First-principles data

Compound	Space group	System	Functional	Remark	Result
amorphous Ga-Zn-O with Ga:Zn = 2:1	-	O atom (neighbours Ga at 1.90 Å (which has 4 O), Zn at 1.98 Å (4 O), Zn at 2.05 Å (4 O), Zn at 2.10 Å (4 O); 1.75 Å from the defect) at an O vacancy (charge +2; the missing O was bonded to 2 Ga and 2 Zn; nearest metals Ga at 1.8 Å, Zn at 2.3 Å, Zn at 2.6 Å, Ga at 2.6 Å and Zn at 3.0 Å)	r2SCAN	not checked against measurements; a learned potential made the glass; includes a lasting rearrangement of the glass; without the cell's charged background, about 0.2 eV higher per unit of positive charge; with the core hole its sign may differ	initial-state chemical shift of the O 1s binding energy from its mean in the defect-free film 0.60 eV; initial-state O 1s core-level binding energy shift relative to the same atom in the defect-free structure 1.83 eV
coincidence interface of Mo(110) with Ta-terminated WC-type TaN(0001)	-	matched at 15:14 surface cells, rotated by 0.4°, TaN strained by 1.4% and -0.7%	r²SCAN+rVV10	the same calculation in r2SCAN missed its lab check; an idealized interface	W_adh 6.46 J m-2
H2O on α-cristobalite SiO2(101) with 2.4 trimethylsiloxy and 2.4 OH groups per nm²	-	coverage 0.61 per nm², intact	r²SCAN+rVV10	one of several forms of this termination	shortest hydrogen bond donated by surface O-H groups, H···O distance 1.66 Å; largest O-H bond length change upon adsorption 0.013 Å
amorphous In2O3	-	In atom (bonded to 6 O; 3.73 Å from the defect) at an O vacancy (charge 0; the missing O was bonded to 4 In; nearest metals In at 1.8 Å, In at 2.0 Å, In at 2.6 Å, In at 3.0 Å and In at 3.7 Å)	r2SCAN	not checked against measurements; a learned potential made the glass; it may ionize in a larger cell; with the core hole its sign may differ	initial-state chemical shift of the In 1s binding energy from its mean in the defect-free film -0.12 eV; initial-state In 1s core-level binding energy shift relative to the same atom in the defect-free structure -0.13 eV
Ba3Ge16Ir4	I4/mmm	r2SCAN structure	r2SCAN	-	v_F (Fermi-surface average) 3.85 ×10⁵ m/s
amorphous In-Ga-Zn oxide (In:Ga:Zn = 1:1:4)	-	O atom (bonded to 1 Ga and 3 Zn; 3.66 Å from the defect) at an O vacancy (charge +2; the missing O was bonded to 1 In, 1 Ga and 2 Zn; nearest metals Ga at 2.0 Å, Zn at 2.1 Å, Zn at 2.6 Å, In at 2.7 Å and Zn at 3.2 Å)	r2SCAN	not checked against measurements; a learned potential made the glass; includes a lasting rearrangement of the glass; without the cell's charged background, about 0.2 eV higher per unit of positive charge; with the core hole its sign may differ	initial-state chemical shift of the O 1s binding energy from its mean in the defect-free film 0.66 eV; initial-state O 1s core-level binding energy shift relative to the same atom in the defect-free structure 0.13 eV
amorphous In-Ga-O with In:Ga = 1:1	-	O atom (bonded to 2 In and 1 Ga at 1.83 to 2.13 Å), defect-free, quenched sample 3	HSE06 on r²SCAN geometries	such values missed their lab check; a learned potential made the glass	oxygen-17 quadrupolar coupling C_Q 5.68 MHz
decomposition of adsorbed CH2OH to adsorbed CH2 and adsorbed OH on Al/Ni-terminated NiAl(110)	-	-	optB88-vdW//rev-vdW-DF2	not checked against measurements	reaction energy E_rxn, non-interacting separate adsorbates -0.57 eV
a-Si:H supercell of composition H12Si108 (hydrogen atomic fraction 10%)	-	one triplet O2 molecule, at one cell's lowest site, centred 2.39 Å from the nearest atom of the undisturbed glass, closest contact O to H 2.43 Å	r²SCAN on r²SCAN+rVV10 geometries	not checked against measurements; a learned potential made the glass; the search can miss sites where the gas takes an electron or reacts; for the intact gas, which may also react with the glass	insertion energy (from the gas phase, negative when bound) 0.08 eV
electron-induced heterolytic cleavage GeHCl2 → GeCl2⁺ + H⁻ in the gas phase	-	-	PBE0-D3(BJ)//ωB97X-D3(BJ)	not checked against measurements	minimum energy thermochemically required for the reaction at 0 K 10.74 eV
the gas-phase dissociative electron attachment e⁻ + SiMe3(dmp) → SiMe3⁻ + dmp	-	dmp: 3-dimethylaminopropyl	B2GP-PLYP-D3(BJ)//ωB97X-D3(BJ)	not checked against measurements	minimum energy thermochemically required for the reaction at 0 K 2.98 eV
H adsorbed on free-standing monolayer 1T-HfSe2	-	-	HSE06	a carrier spreads over the cell; such sites, shapes and spins missed their lab check	overall spin moment when the charge is 0 1 μB; shortest H–Se bond length, charge state 0 1.46 Å; perpendicular height of the H atom above the sheet's outermost atomic plane for q = 0 1.33 Å; atomic charge of H by Bader partitioning, total charge 0 -0.01 e
clean Si(001) 2×1 surface terminated by two atomic layers of Ge	-	reaction GeH4(g) → GeH3* + H* (dissociative adsorption) at the two atoms of one dimer (bare Ge and bare Ge), 2.36 nm² cell	transition-state theory on r²SCAN+rVV10	this method missed its lab check on barriers	log10(k/s⁻¹) from the adsorbed state at 800 °C 9.1; log10(k/s⁻¹) from the adsorbed state at 1000 °C 9.6
clean Ru(0001) surface	-	reaction Hf(OtBu)4 → C16H35HfO4* + H* (by C-H scission; Hf(OtBu)4 = tetrakis(tert-butoxo)hafnium) at a full inhibitor layer of acetic acid (bound by AcOH → C2H3O2* + ½ H2; 7.6 per nm²), 1.57 nm² cell	r²SCAN+rVV10	not checked against measurements; from a constrained structure, not a true saddle; the inhibitors move aside, over an unknown barrier	saddle-point energy relative to the isolated reactants 3.86 eV; energy barrier with respect to the adsorbed state 4.61 eV; ΔE_TS = E_TS(with inhibitor) − E_TS(without inhibitor), best site on each surface 6.18 eV
gas-phase reaction Al(CH3CH(CH2)CH3)2(hfac) → AlH(CH3CH(CH2)CH3)(hfac) + CH3C(CH2)CH3	-	hfac: hexafluoroacetylacetonate	r²SCAN+rVV10//PBE0-D3(BJ)	not checked against measurements	reaction enthalpy Δ_rH at T = 298 K 109.7 kJ mol⁻¹
tetragonal P4mm PbTiO3(001) slab between two Ir-terminated IrAl(001) contacts held at the same potential	-	17 cation planes thick, ending in PbO, CsCl-type IrAl strained to fit the film, abrupt single-domain model	r²SCAN+rVV10	this method missed its lab check; the electrode is strained by up to 8.3%; sensitive to the k-mesh; includes any change in the interface's bonding	n-type SBH difference between polarization states (away from minus toward the electrode) 0.00 eV; thick-film-scaled ΔΦ_B for electrons (P away from electrode − P toward electrode) 0.00 eV; effective interfacial screening length 0.000 Å
reaction Cu(CH3CH(CH2)CH3)* + H* → Cu* + CH3CH(CH3)CH3* on Al-terminated θ-CuAl2(001)	-	-	harmonic transition-state theory on optB88-vdW//rev-vdW-DF2	the same calculation in rev-vdW-DF2 missed its lab check on barriers; the surface itself rearranges	log10 of the reverse rate coefficient in s⁻¹ per surface site at 300 °C, for unit coverages of the reacting species 2.6
CH3C(CH3)OH(a) → CH3C(CH3)O(a) + H(a) on the W(110) facet	-	-	optB88-vdW//rev-vdW-DF2	the same calculation in rev-vdW-DF2 missed its lab check	E_a from the adsorbed reactant 0.64 eV
amorphous oxide with a metal composition of In:Ga:Zn = 10:1:1	-	O atom (bonded to 3 In; 2.95 Å from the defect) at an O vacancy holding one H (charge -1; as H on metal; the missing O was bonded to 2 In and 1 Ga; nearest metals Ga at 2.0 Å, In at 2.7 Å, In at 3.0 Å, In at 3.1 Å and In at 3.4 Å)	r2SCAN	not checked against measurements; a learned potential made the glass; it may ionize in a larger cell; metals trap two of the electrons, and in HSE06 such forms are almost never as stable as charge +1; includes a lasting rearrangement of the glass; without the cell's charged background, about 0.2 eV higher per unit of positive charge; with the core hole its sign may differ	initial-state chemical shift of the O 1s binding energy from its mean in the defect-free film 0.67 eV; initial-state O 1s core-level binding energy shift relative to the same atom in the defect-free structure 0.66 eV
an isolated pair of neutral Al and Mo atoms	-	lowest electronic state found, relative to the separate atoms	scalar-relativistic LDA	not checked against measurements	V(r = 0.5 Å) 1064.3 eV; V(r = 0.6 Å) 594.4 eV; V(r = 0.7 Å) 361.2 eV; V(r = 0.8 Å) 232.4 eV; V(r = 0.9 Å) 152.7 eV; V(r = 1 Å) 99.53 eV
wurtzite AlN co-doped with Ca (12.5% of cation sites) and Sn (12.5% of cation sites)	-	stress-free, one quasi-random Al36Ca6Sn6N48 cell	r2SCAN	the same calculation in r2SCAN+rVV10 missed its lab check	electronic dielectric constant in the basal plane 4.74; optical dielectric constant along the c-axis 4.93
OZn	-	In_i center, in the lowest form on its migration path	HSE06	depends on the cell's size; not checked against measurements	relaxation volume ΔV_rel of the +3 charge state, Fermi energy at the valence band edge 25.4 Å³; V_rel (q = +3, E_F = CBM) 33.2 Å³
the gas-phase reaction Al(CH3CH(CH3)O)(CH3)2 + Si(O)(OSiH3)3 → Al(CH3CH(CH2)O)(CH3)2 + Si(OH)(OSiH3)3	-	second reactant: a molecular model of a non-bridging oxygen, which is an Si-O radical; surface modeled: silica	transition-state theory with Eckart tunneling on r²SCAN-D4//ωB97X-D3(BJ)	not checked against measurements; in ωB97M-V at 300 °C it's limited by collisions, so only an upper bound; the pair has a much lower bound form, so the molecule may stay on the site instead; overstated, as the saddle lies below the reactants; the pair may be trapped as a complex	base-10 logarithm of the limiting high-pressure rate constant k_∞ in cm³ molecule⁻¹ s⁻¹ at 100 °C -9.6; base-10 logarithm of the limiting high-pressure rate constant k_∞ in cm³ molecule⁻¹ s⁻¹ at 200 °C -9.5; base-10 logarithm of the limiting high-pressure rate constant k_∞ in cm³ molecule⁻¹ s⁻¹ at 300 °C -9.5; base-10 logarithm of the limiting high-pressure rate constant k_∞ in cm³ molecule⁻¹ s⁻¹ at 400 °C -9.5
InGaZnO4 in the amorphous phase	-	O atom (bonded to 1 In, 1 Ga and 2 Zn; 3.83 Å from the defect) at an O vacancy holding two H (charge +2; as one H on metal and a hydroxyl; the missing O was bonded to 1 Ga and 3 Zn; nearest metals Zn at 1.8 Å, Zn at 1.9 Å, Zn at 2.7 Å, Ga at 3.1 Å and In at 3.4 Å)	r2SCAN	such values missed their lab check; a learned potential made the glass	oxygen-17 quadrupolar coupling C_Q 3.66 MHz; EFG asymmetry parameter η 0.22